DFT (r2SCAN) predicts that half-Heusler NiTiSi (remark: without LO-TO splitting) has a highest Γ-point phonon frequency of 342 cm^-1. r2SCAN+rVV10 predicts that IrCo2RuSi8 (space group Pmmm) has a mean atomic volume of 14 Å³/atom. DFT-PBE predicts that W3N8 (space group Cmmm) ((100) biaxial strain, ε = +1%) has an a-axis lattice constant of 6.624 angstrom, a b-axis lattice constant of 10.51 angstrom, a cell parameter along the c axis of 3.942 angstrom, a mass density of 8.028 g/cm3, a mean NN distance of 1.979 angstrom and a d_min(W–first shell) of 1.971 angstrom. MACE-MPA-0 (machine-learned potential) predicts that TiHfN2O (space group Cm) has a mean atomic volume of 11 Å³/atom. DFT-PBE gives a 2D sheet of ordered Sb2Se1.5Te1.5 an ionisation energy of 5.2 eV. PET-MAD-S 1.6 (machine-learned potential) gives InAlSb2 (space group P-4m2) (+4.5% shear strain between [001] and [110]) a lowest zone-center optical phonon frequency (negative if imaginary) of 48.82 cm^-1. DFT-PBEsol predicts that Al6NbTi (space group P4/mmm) has a mean atomic volume of 16 Å³/atom. PBE+D3(BJ) gives VTeClBr (space group Imm2) a heat of formation of -0.7 eV per atom.